r2SCAN+rVV10 gives Y3Te2I [No. 164] a calculated band-gap energy of 0.00 eV.
DFT (r2SCAN) predicts that Eu2BN2Br [No. 166] has a calculated band-gap energy of 0.12 eV.